DFT results

the gas-phase reaction InMe(NH2)2 → In(NH2)2 + Me was studied in a collision-limit estimate on ωB97M-V//PBE0-D3(BJ) (remark: not checked against measurements), where its log10 of an upper bound on the high-pressure rate constant in s⁻¹ (200 °C) equals -12.4, its log10 of an upper bound on the high-pressure rate constant in s⁻¹ (300 °C) equals -7.2 and its log10 of an upper bound on the high-pressure rate constant in s⁻¹ (400 °C) equals -3.5.
Within rev-vdW-DF2, the reaction Ir(acac)(CO)2* → Ir(CH3C(O)CHC(CH2)O)(CO)2* + H* on Al/Ir-terminated IrAl(110) (acac: acetylacetonate) is found to have a C-H distance in the transition state (breaking bond) of 1.51 Å, a magnitude of the transition state's imaginary frequency (rigid slab) of 676 cm-1, a net Bader charge on the adsorbate in the transition state of -1.22 e and a zero-point correction to the forward barrier of -0.20 eV.
H interstitial near the amorphous Al2O3/amorphous In3GaZn2O8 interface (host a-In3GaZn2O8, depth from interface 1: 0.5 Å, bonded neighbors: 1 O at q = +1, 1 Ga and 1 Zn at q = -1) was studied in hybrid DFT (HSE06) (remark: one site in one model; one charge is only metastable; this method missed its lab check), where its transition level above valence band of amorphous In3GaZn2O8 (+1/0) equals 5.75 eV, its transition level below conduction band of amorphous In3GaZn2O8 (+1/0) equals -3.49 eV, its transition level above valence band of amorphous Al2O3 (+1/0) equals 5.58 eV, its transition level below conduction band of amorphous Al2O3 (+1/0) equals -0.14 eV, its transition level above valence band of amorphous In3GaZn2O8 (+1/-1) equals 3.87 eV and its transition level below conduction band of amorphous In3GaZn2O8 (+1/-1) equals -1.61 eV.
Within PBEsol ΔSCF on HSE06 geometries, a Si atom (bonded to 1 H at 1.49 Å, 1 O at 1.63 Å and 2 Si at 2.29 to 2.31 Å; bonded to the added H; 2.3 Å into the Si from the interface) at an O vacancy with added H (charge -1; 1.1 Å into the Si from the interface) in a stack of SiO2 on Si(001) (model 2) (remark: atoms' shifts narrowly missed their lab check; one small model of the interface; the passivant doesn't stay bonded at the defect; the frozen core made Si's shifts 12% too large in test molecules) is found to have a core-level Si 2p binding-energy shift (relative to the mean line inside the Si without the defect) of 0.19 eV, an initial-state part of the Si 2p shift (relative to the mean line inside the Si without the defect) of -0.35 eV and a final-state (screening) part of the Si 2p shift (relative to the mean line inside the Si without the defect) of 0.54 eV.
monolayer ZrSe2 on monolayer GaSe (parallel, AbbA BcA stacking) (site order bottom to top, uppercase = anion, coherently strained layers) was studied in rev-vdW-DF2 (remark: not checked against measurements; sensitive to the choice of valence shells), where its interlayer spacing between the facing atomic planes equals 3.091 Å.
a single Mo adatom on Rh(111) under 1.5% of biaxial compression was studied in transition-state theory on PBEsol (remark: not checked against measurements), where its rate per path of hopping in the easiest direction (25 °C) equals 340000 s⁻¹, its rate per path of hopping in the easiest direction (100 °C) equals 8.8e+06 s⁻¹, its rate per path of hopping in the easiest direction (250 °C) equals 3.5e+08 s⁻¹ and its rate per path of hopping in the easiest direction (400 °C) equals 2.7e+09 s⁻¹.
Within transition-state theory on r2SCAN+rVV10, the reaction Al-O + H2O → Al-OH + H-O of one molecule with one Al-O bond in glassy Zr2Al2O7 (Al–O scission at a site chosen as representative, 2.08 Å bond, target Al bound to 5 O, leaving-group O shared by 2 Al and 2 Zr at 91°, 94° and 109° to the cleaved bond) (remark: not checked against measurements; a learned potential made the glass; other bonds change too; no tunnelling or back reaction) is found to have a log10 of the prefactor in s⁻¹ (including the zero-point term, 25 °C) of 14.1, a log10 of the prefactor in s⁻¹ (including the zero-point term, 400 °C) of 13.7 and a log10 of the prefactor in s⁻¹ (including the zero-point term, 900 °C) of 13.7.
The reaction aniline → NHPh* + H* (by N-H scission, with the H going to the surface's O) on W(110), with half a layer of O in threefold hollows (2×1) (1.13 nm² cell) was studied in r2SCAN+rVV10, where its H-O distance at the transition state (a bond that the reaction forms) equals 1.08 Å, its N-H distance at the transition state (a bond that the reaction breaks) equals 1.47 Å and its lower bound on the transition state's imaginary frequency equals 233 cm-1.
HCOOH* → CHOH* + O* on ethylbenzene-precovered Ru(0001) (1.3 molecules/nm²) (1.59 nm² cell, PhEt: ethylbenzene) was studied in rev-vdW-DF2 (remark: this method missed its lab check on clean surfaces' barriers; the clean surface's cell may differ in width), where its energy of the transition state less that on the clean surface, both relative to the gas equals 0.01 eV.
Within ωB97X-D3(BJ), gaseous Os(OH)⁻ (quintet, anion of: hydroxoosmium) is found to have a Os-O distance of 2.016 Å.
rutile TiO2 with 2 Ti replaced by Al and 1 oxygen vacancy in a supercell of 8 formula units (lowest arrangement found, (100) film at 0% biaxial strain, space group Cm, the ideal rutile cell's axes) was studied in PBEsol on r2SCAN+rVV10 geometries (remark: not checked against measurements), where its mean Born effective charge of Al along a equals 3.45 e, its mean Born effective charge of Al along b equals 3.45 e, its mean Born effective charge of Al along c equals 3.51 e, its mean Born effective charge of Ti along a equals 5.19 e, its mean Born effective charge of Ti along b equals 5.19 e and its mean Born effective charge of Ti along c equals 6.38 e.
Within HSE06 on r2SCAN geometries, an O atom (bonded to 1 In and 3 Zn at 1.93 to 2.33 Å) in non-crystalline InGaZnO4 (quenched structure 5, no defects) (remark: such values missed their lab check; a learned potential made the glass) is found to have a quadrupole coupling C_Q of ¹⁷O of 3.08 MHz.
Within ωB97M-V//PBE0-D3(BJ), the gas-phase reaction Ir(MeCp)(cod) → Ir(cod) + MeCp (cod: 1,5-cyclooctadiene) (remark: not checked against measurements) is found to have a bond dissociation enthalpy at 298 K of 476.9 kJ/mol, a Gibbs energy of reaction at 298 K and 1 bar of 412 kJ/mol, a Gibbs energy of reaction at 500 K and 1 bar of 367 kJ/mol and a Gibbs energy of reaction at 700 K and 1 bar of 322 kJ/mol.
Within LAK on r2SCAN geometries, an In atom (neighbours O at 2.13, 2.13, 2.20, 2.23 and 2.34 Å; H at 1.84 Å; nearest metal Ga at 3.03 Å; 1.84 Å from the defect) at interstitial H (charge -1; as H on metal; nearest metals In at 1.8 Å, Ga at 2.1 Å, Ga at 3.1 Å, Ga at 3.4 Å and Ga at 3.7 Å) in In-Ga-O in the amorphous phase (In:Ga at. ratio 1:2) (remark: such values missed their lab check, which had only other elements; a learned potential made the glass; usually not the lowest form at this charge; the sign means little, as η is near 1) is found to have a quadrupole coupling C_Q of ¹¹⁵In of 251 MHz and a field-gradient asymmetry η of 0.90.
The reaction Al-O + HF → Al-F + H-O of one molecule with one Al-O bond in glassy Al2O3 (scissile bond of 1.68 Å chosen to give a low-energy product, attacked Al center 4-fold coordinated by O, departing O 2-fold by Al with a bond angle of 125°) was studied in r2SCAN+rVV10 (remark: a learned potential made the glass; other bonds change too; the molecule falls apart with no barrier; the attacked bond doesn't fully break), where its zero-point correction to the reaction energy (from the free gas and the empty glass) equals 0.12 eV.
Within PBEsol on r2SCAN+rVV10 geometries, a substrate-free film of 10 cation layers cut parallel to (11-20) from a wurtzite-type AlN crystal (P63mc) (1 NH3(ads) per side per cell, cell area 27 Å²) (remark: not checked against measurements) is found to have a surface energy (mean of both faces, relative to the crystal and free NH3 at 0 K) of 1.28 J/m2, an energy relative to the bulk wurtzite (P63mc) phase and free NH3 at 0 K of 213.8 meV per cation and an energy change from the bare film (per NH3 taken up, negative if favorable) of -1.934 eV.
gaseous SnOI2 (name: diiodooxotin) was studied in binary-encounter-Bethe (BEB) theory on Hartree-Fock orbitals with an ωB97M-V threshold (remark: not checked against measurements), where its peak total electron-impact ionization cross section equals 14.4 Å² and its electron energy at the peak of the ionization cross section equals 62 eV.
the Si atom adsorbed on the Si termination of MnP-type PdSi(011) (most stable termination, unreconstructed) was studied in DFT (r2SCAN) (remark: not checked against measurements; this ideal face wouldn't be stable in equilibrium), where its effective formation energy (against the bulk, stoichiometric crystal at 300 °C) equals -0.02 eV.
the gas-phase reaction HfCl4 + SiH3NHSiH3 → Hf(N(SiH3)2)Cl3 + HCl (second reactant: a molecular model of an imide bridge; surface modeled: silicon nitride) was studied in transition-state theory with Eckart tunneling on r2SCAN-D4//ωB97X-D3(BJ) (remark: not checked against measurements; another of the model's groups binds in the highest saddle, which may lie too low), where its log10 of the rate constant in cm³ molecule⁻¹ s⁻¹ (100 °C, high-pressure limit) equals -23.7, its log10 of the rate constant in cm³ molecule⁻¹ s⁻¹ (200 °C, high-pressure limit) equals -21.8, its log10 of the rate constant in cm³ molecule⁻¹ s⁻¹ (300 °C, high-pressure limit) equals -20.6 and its log10 of the rate constant in cm³ molecule⁻¹ s⁻¹ (400 °C, high-pressure limit) equals -19.7.
The V_P defect in zinc-blende InP (F-43m) (charge +2, spin 1/2, about C3v symmetry, nucleus: In with 3 P at 2.51 Å, with the most spin, mean of 3 alike) was studied in r2SCAN on HSE06 geometries (remark: this charge is never the stable one; the isotropic part lacks core polarization; in a test radical the isotropic part was over 25% off the all-electron value), where its isotropic ¹¹⁵In hyperfine coupling a equals 107 MHz and its axial ¹¹⁵In hyperfine coupling b (A∥ = a + 2b) equals 42.2 MHz.
HfO2 (polar orthorhombic, No. 29) doped with Ta on 3.12% of cation sites and N on 1.56% of anion sites (unstressed, a single quasi-random Hf31TaO63N supercell, uniform P reversal in which polar and spacer layers trade places) was studied in DFT (LDA) (remark: the same calculation in r2SCAN+rVV10 missed its lab check; another path to the same state is lower; real films switch at far lower fields), where its intrinsic coercive field from the path's steepest slope (forward) equals 20.9 MV/cm and its intrinsic coercive field from the path's steepest slope (backward) equals 20.9 MV/cm.
Within r2SCAN-D4//ωB97X-D3(BJ), the gas-phase dissociative ionization e⁻ + TeHEt → TeH⁺ + C2H5 + 2 e⁻ (remark: not checked against measurements) is found to have a thermochemical threshold energy at 0 K of 10.99 eV.
The Mg_i defect in alpha-Sb2Te3 was studied in HSE06 + a hydrogenic model with r2SCAN's band mass (remark: an unsure finite-size correction; a lower state may be missing; spin-orbit coupling matters here, and is left out; this method missed its lab check), where its transition level above valence band (+2/+1) equals 0.43 eV, its transition level below conduction band (+2/+1) equals 0.00 eV, its transition level above valence band (+1/0) equals 0.43 eV and its transition level below conduction band (+1/0) equals 0.00 eV.
O interstitial near the amorphous HfO2/amorphous In3GaZn2O8 interface (1.8 Å into the amorphous In3GaZn2O8 from interface 1, bonded to 1 Hf + 1 O at charge +2, bonded to 1 Hf + 2 Zn at charge -2) was studied in hybrid DFT (HSE06) (remark: one site in one model; a metastable level; its depth differs with its charge; this method missed its lab check; includes rebonding), where its vertical level above valence band of amorphous In3GaZn2O8 (charge -1 to -2) equals 2.81 eV, its relaxation energy after the vertical transition (charge -1 to -2) equals 1.57 eV, its vertical level above valence band of amorphous In3GaZn2O8 (charge -2 to -1) equals -0.04 eV, its relaxation energy after the vertical transition (charge -2 to -1) equals 1.28 eV and its mass-weighted displacement ΔQ between the charge states (-1/-2) equals 6.1 amu^½ Å.
Within optB88-vdW//rev-vdW-DF2, *Al(CH3)3 decomposition to *Al(CH3)2 + *CH3 over the Al-terminated (001) facet of θ-phase CuAl2 with acetylacetonate (acac) preadsorbed at 1.6 nm⁻² (1.83 nm² cell, acac: acetylacetonate) (remark: the same calculation in rev-vdW-DF2 missed its lab check on clean surfaces' barriers; it binds differently on the clean surface; the clean surface's cell may differ in width) is found to have an energy of the transition state less that on the clean surface, both relative to the gas of 0.08 eV.
The reaction N-H* + SiI4 → N-SiI3* + HI (first ligand exchange) on β-Si3N4(0001), surface coverage 6.0 NH2 nm⁻² and 6.0 NH nm⁻² (slab model with a 1.50 nm² lateral cell) was studied in transition-state theory on HSE06-D3(BJ)//r2SCAN+rVV10 with a ωB97M-V cluster correction (remark: r2SCAN+rVV10 missed its lab check on barriers; a lower path may exist), where its log10 of the rate constant of crossing the barrier in s⁻¹ (from the adsorbed state, 300 °C) equals 3.3 and its log10 of the rate constant of crossing the barrier in s⁻¹ (from the adsorbed state, 400 °C) equals 4.5.
Pt in place of one Si atom in the top plane of the Ni/Si-terminated NiSi(111) surface (axes b < a < c, Pt relaxes off the site) was studied in rev-vdW-DF2 (remark: a host atom moved far off its site; metastable, as a structure with a displaced host atom lies lower), where its height of Pt above the clean surface's top atoms equals -0.51 Å, its displacement of Pt from the lattice site equals 0.83 Å, its distance from Pt to the nearest Si equals 2.34 Å, its distance from Pt to the nearest Ni equals 2.55 Å, its Bader charge of Pt equals -0.98 e and its largest displacement of a host atom equals 1.48 Å.
An S atom (in C2H5S; bonded to C, and to 2 Ru of the surface) of reacted EtSH (split into C2H5S (on Ru) and H (on Ru)) on clean (110) surface of RuAl (coverage 1.00 × 10¹⁴ cm⁻²) was studied in RPBE ΔSCF on r2SCAN+rVV10 geometries (remark: its lab check passed, but had no case like this; other products may be lower), where its core-level S 2p3/2 binding energy (from the Fermi level, calibrated to one measured line) equals 162.29 eV.
Within r2SCAN + SOC + Boltzmann transport with a constant mean free path, Ca2SnGe2 (P4/mbm) (after r2SCAN structural relaxation) (remark: the same calculation in r2SCAN missed its lab check) is found to have an apparent carrier density from the size of the mean Hall coefficient at 295 K of 3.24 ×10²² cm⁻³ and a Hall mobility at 295 K per nm of mean free path of 0.963 cm²/(V s).
Within DFT (r2SCAN), Cr3Si-type Mo3Al is found to have a lattice constant a of 4.9461 Å. Experimentally, it has a = 4.95 Å (A15).
Al:HfO2 (polar Pca2_1, 12.5% cation substitution, adjacent cation planes ⊥ a filled in sequence, compensating vacancies on 3.12% of O sites) (stress-free Hf28Al4O62 supercell, uniform ferroelectric switching through the tetragonal phase) was studied in r2SCAN+rVV10 (remark: the tetragonal structure is distorted), where its volume per cation site (at the transition state) equals 33.28 Å³ and its calculated band gap (at the transition state) equals 4.65 eV.
The As_O defect in cuprite (Cu2O) was studied in hybrid DFT (HSE06) (remark: spin-orbit coupling matters here, and is left out; not checked against measurements), where its transition level above valence band (+1/0) equals 0.24 eV, its transition level below conduction band (+1/0) equals 1.79 eV, its transition level above valence band (0/-1) equals 0.56 eV and its transition level below conduction band (0/-1) equals 1.47 eV.